At the r2SCAN on HSE06 geometries level, an iron–hydrogen defect pair (Fe(Ga)–H(i)) in β-gallium(III) oxide (charge 0, spin 2, on the Ga site with 6 O at a mean 2.00 Å, about C1 symmetry, nucleus: O with 3 Ga at 1.84 to 2.03 Å and 1 Fe at 2.17 Å, 2.17 Å from the atom with the most spin) shows a net spin on the atom (in its Voronoi cell) of 0.045 electrons.
At the DFT (LDA) level, rock salt Al0.67Sc0.33N with Hf on 4.17% of the cation sites and C on 4.17% of the anion sites (stress-free, one quasi-random Al30Sc16Hf2C2N46 cell) (remark: not checked against measurements) shows a lattice constant a of 4.210 Å.
At the DFT (r2SCAN) level, a Zn atom (bonded to 4 O; 3.36 Å from the defect) at interstitial H (charge +1; as a hydroxyl; nearest metals Ga at 2.3 Å, Ga at 2.6 Å, In at 2.8 Å, Zn at 2.9 Å and In at 3.0 Å) in amorphous InGaZnO4 (cooled at 3 K/ps) (remark: not checked against measurements; a learned potential made the glass; includes a lasting rearrangement of the glass; without the cell's charged background, about 0.2 eV higher per unit of positive charge; with the core hole its sign may differ) shows an initial-state Zn 1s binding-energy shift (relative to its element's mean in the defect-free film) of -0.01 eV and an initial-state Zn 1s binding-energy shift (relative to the same atom without the defect) of -0.05 eV.
According to HSE06 ΔSCF on r2SCAN+rVV10 geometries, a C atom (bonded to 3 C and Ga; one of 3 alike) of intact adsorbed Ga(tBu)3 on (101) face of alpha-cristobalite SiO2 carrying 4.9 hydroxyls per square nanometre as single silanols (adsorption density 0.61 nm⁻²) (remark: its lab check passed, but had no case like this) has a core-level C 1s binding energy (from the vacuum level of the adsorbate-free surface, calibrated to one measured line) of 288.87 eV.
According to HSE06 (partly with r2SCAN force constants) + T-matrix and Boltzmann transport, a substitutional lanthanum impurity at the gallium site (LaGa) in α-gallium(III) nitride (net charge +1, 1 unpaired e⁻, 1E20 defects/cc, free-carrier scattering omitted) (remark: the same calculation in r2SCAN missed its lab check on dopants that give free carriers; the defect's scattering is probably a little low; leaves out scattering by the defect's spin or reorientation; rough, as its electronic state depends on the k-points) has a lattice thermal conductivity at 300 K (perpendicular to c) of 74.9 W/(m K) and a lattice thermal conductivity at 300 K (along c) of 72.7 W/(m K).
According to rev-vdW-DF2, the elementary step AlH(CH3)2* ⟶ AlH(CH3)* + CH3* on Al3Ta(110) (Al termination) precovered with 8.6 CH3O/nm² (surface cell area 1.4 nm²) (remark: this method missed its lab check on clean surfaces' barriers; the surface itself rearranges; the layer rearranges into a higher form than its reference, and a lower one may exist; an adsorbed state may be short-lived; the layer has a lower arrangement that the search missed; only an estimate, as no saddle converged) has an activation barrier from the adsorbed reactant of 1.11 eV.
According to PBEsol on rescaled r2SCAN geometries, He trapped at a vacancy of Ta in TaN (P-62m) (the lowest of the inequivalent Ta sites, He next to 6 N and 2 Ta, including the vacancy's formation, He taken from He gas, removed Ta referred to the pure element) (remark: not checked against measurements) has a solution energy (without zero-point energy) of 4.17 eV and a solution energy (with zero-point energy from r2SCAN) of 4.27 eV.
According to DFT (r2SCAN), an In atom (bonded to 5 O; 3.30 Å from the defect) at an O vacancy holding two H (charge 0; as two H on metals; the missing O was bonded to 1 In, 1 Ga and 2 Zn; nearest metals Zn at 1.9 Å, Zn at 2.0 Å, In at 2.2 Å, Ga at 2.3 Å and Ga at 3.6 Å) in amorphous 1:4:1 indium-gallium-zinc oxide (remark: such values missed their lab check, which had only other elements; a learned potential made the glass; includes a lasting rearrangement of the glass) has a quadrupole coupling C_Q of ¹¹⁵In of -143 MHz and a field-gradient asymmetry η of 0.63.
According to r2SCAN molecular dynamics, the recoil ejection of AlF from the surface of reconstructed amorphous Al2O3 with OH, then OH replaced by F at 5.4 per nm² (E_kick = 21.57 eV away from the surface along its normal, on AlF as a whole incl. bridging ligands, single run, 3 Al-O and 1 F-Al anchoring bonds, Al 2.24 Å below the topmost atom, 1.11 nm² cell, 0 K, fragment tracked as kicked atoms with attached ligands, dissociated ones removed) (remark: a learned potential made the glass) has a rise of the departing fragment (at 52.05 fs) of 3.54 Å and a rise of the departing fragment (at 75.19 fs) of 4.03 Å.
At the DFT (r2SCAN) level, N on C's site at the Si core of the basal 90° Shockley partial in SiC (P63mc) (4H polytype, Burgers vector 1/3⟨1-100⟩, line along ⟨11-20⟩, glide plane (0001), core structure: glide set, with the single-period reconstruction, one defect per 12.3 Å of line) shows a distance from N to its nearest atom (in the bulk, charge +1) of 1.91 Å and a Löwdin charge of N (in the bulk, charge +1) of -0.87 e.
According to DFT (r2SCAN), an O atom (bonded to 3 In and 1 Zn; 3.37 Å from the defect) at an O vacancy holding two H (charge 0; as two H on metals; the missing O was bonded to 1 In and 2 Ga; nearest metals In at 1.9 Å, Ga at 2.0 Å, Ga at 2.5 Å, Ga at 3.2 Å and Ga at 3.6 Å) in amorphous 2:3:1 indium-gallium-zinc oxide (remark: not checked against measurements; a learned potential made the glass; includes a lasting rearrangement of the glass; with the core hole its sign may differ) has an initial-state O 1s binding-energy shift (relative to its element's mean in the defect-free film) of 0.01 eV and an initial-state O 1s binding-energy shift (relative to the same atom without the defect) of -0.06 eV.
At the HSE06 on r2SCAN geometries level, an O atom (bonded to 3 In and 1 Zn; 3.09 Å from the defect) at interstitial H (charge -1; as H on metal; nearest metals In at 1.9 Å, In at 2.0 Å, Zn at 2.9 Å, In at 3.1 Å and In at 3.1 Å) in non-crystalline In-Zn oxide of metal composition In:Zn = 2:1 (remark: such values missed their lab check; a learned potential made the glass; usually not the lowest form at this charge) shows a quadrupole coupling C_Q of ¹⁷O of -2.16 MHz.
At the BEEF-vdW on rev-vdW-DF2 geometries level, an ordered monolayer of the amine C4H11N (R-NH2 → RNH2*, R = butyl) on bare Nb(110) (5.21 molecules per nm², 2 per cell) (remark: not checked against measurements) shows a reaction energy per molecule (from the uncoated surface and the gas, negative if favourable) of -0.76 eV and a work function of the uncoated surface of 4.69 eV.
At the HSE06-D3(BJ)//r2SCAN+rVV10 with a ωB97M-V cluster correction level, the etch step (*Ge)(*GeH)2Ge(NH2) + HCl(g) → (*Ge)(*GeH)GeCl(NH2) + *GeH2 (HCl breaking the Ge-Ge chain bond) on Ge(110) with a monolayer of H (one on each outermost Ge atom) (1.36 nm² surface cell) (remark: r2SCAN+rVV10 missed its lab check on barriers; a higher saddle may lie on the way; a proton is already shared or passed in the adsorbed state) shows an activation barrier (from the adsorbed state) of 2.09 eV.
According to DD-r2SCAN, a fluorine–lanthanum defect pair (FO–LaHf) in monoclinic hafnia (P2_1/c) (energetically preferred configuration in each charge state) (remark: not checked against measurements) has a relaxation volume (charge 0) of 14.2 Å³, a slope of the formation energy with tensile biaxial strain in the (001) plane (charge 0) of -283 meV/% and a slope of the formation energy with tensile strain under uniaxial stress along [100] (charge 0) of -98 meV/%.
At the r2SCAN with HSE06 band edges level, the silver interstitial (Ag(i)) in Aurivillius-phase SBT (Cmc2_1) (remark: a lower state may be missing; a charge may not be stable; such peaks were too low in GaN) shows an emission peak if radiative (electron capture at charge +2) of 1.39 eV.
At the rev-vdW-DF2//r2SCAN+rVV10 level, the etch step H2O2(g) → H2O (near the surface, with no covalent bond to it) + O (on a further Ge and its neighbour Si), with the surface's Ge-Si parted (the first reaction of H2O2 near the Si-Si back bond of (*GeH)(*Si)2SiH) on Si0.5Ge0.5(100)-(2×1), with one H on each dimer atom (near the site: one Si that starts bonded to Si at 2.35, Ge at 2.38, Ge at 2.40 and Ge at 2.41 Å, 1.22 nm² cell) (remark: r2SCAN+rVV10 missed its lab check on barriers; a structure isn't fully relaxed; another bond may react more easily; one random arrangement of the alloy) shows an activation barrier (from the adsorbed state) of 0.43 eV, a transition-state energy (relative to the separated reactants) of 0.14 eV, a reverse barrier of 2.50 eV and an overall barrier (largest rise from any state to a later one) of 0.43 eV.
At the HSE06 on r2SCAN geometries level, an H atom (neighbours In at 1.92 Å (which has 5 O), In at 2.03 Å (5 O); nearest O at 2.63 and 2.64 Å) at an O vacancy holding two H (charge +2; as one H on metal and a hydroxyl; the missing O was bonded to 3 In and 1 Zn; nearest metals In at 2.1 Å, In at 2.1 Å, Zn at 2.5 Å, In at 2.6 Å and Zn at 3.2 Å) in amorphous 2:1:3 indium-gallium-zinc oxide (remark: such values missed their lab check, which had only other elements; a learned potential made the glass) shows a quadrupole coupling C_Q of ²H of 0.058 MHz and a field-gradient asymmetry η of 0.02.
According to r2SCAN+rVV10, a perovskite cell of 8 SrTiO3 units with co-substitution of 6 Sr by Nd and 6 Ti by Al (one quasi-random cell, stress-free, space group Amm2, pseudocubic axes a ≤ b ≤ c) (remark: this method missed its lab check; omits the quantum motion that keeps real SrTiO3 non-polar) has a soft-mode frequency along a of 175 cm-1, a soft-mode frequency along b of 160 cm-1, a soft-mode frequency along c of 160 cm-1, a soft-mode share of the ionic permittivity along a of 0.31, a soft-mode share of the ionic permittivity along b of 0.23 and a soft-mode share of the ionic permittivity along c of 0.23.
According to PBE0-D3(BJ)//ωB97X-D3(BJ), the fragmentation of gaseous Nb(CF3)Cl4 into NbCl4 and CF3⁻ upon electron capture (remark: not checked against measurements) has a thermochemical threshold energy at 0 K of -0.16 eV.
According to RPBE on rescaled rev-vdW-DF2 geometries, diffusion of subsurface F toward the Si/Ti-terminated Ti5Si3(0001) surface (F coverage 4.2 atoms/nm² (2 per cell), most weakly bound atom moving from its most stable subsurface site (depth ≤ 2.15 Å) to its most stable surface site, the rest staying adsorbed) (remark: not checked against measurements; run without spin, though it may be magnetic; the saddle leads to a state with another adatom moved) has an overall barrier (without zero-point energy) of 0.52 eV.
According to RPBE//rev-vdW-DF2, PH3(a) → PH2(a) + H(a) on the Al-terminated (100) face of NiAl (remark: not checked against measurements) has a reaction energy (each species adsorbed separately) of -1.14 eV.
At the DFT (r2SCAN) level, an O atom (bonded to 1 In and 2 Ga; 3.63 Å from the defect) at interstitial H (charge +1; as a hydroxyl; nearest metals Ga at 2.4 Å, Ga at 2.5 Å, In at 3.0 Å, Ga at 3.2 Å and Ga at 3.3 Å) in non-crystalline In-Ga oxide of metal composition In:Ga = 1:2 (remark: not checked against measurements; a learned potential made the glass; includes a lasting rearrangement of the glass; without the cell's charged background, about 0.2 eV higher per unit of positive charge; with the core hole its sign may differ) shows an initial-state O 1s binding-energy shift (relative to its element's mean in the defect-free film) of 0.32 eV and an initial-state O 1s binding-energy shift (relative to the same atom without the defect) of 0.33 eV.
According to DFT (LDA), vacancy-compensated Gd-doped Pca2₁ HfO2, Gd on 6.25% of cation sites and vacancies on 1.56% of O sites ((001) thin film, in-plane biaxial strain -1%, one Hf30Gd2O63 quasirandom supercell, homogeneous ferroelectric switching along the Pbcm path in which O²⁻ penetrates the cation planes) (remark: not checked against measurements) has a switching barrier of 157.0 meV per formula unit, an energy of the reversed state relative to the start, with the dopants left in place of 2.9 meV per formula unit and a spontaneous polarization (half the charge switched along c) of 66.8 μC/cm².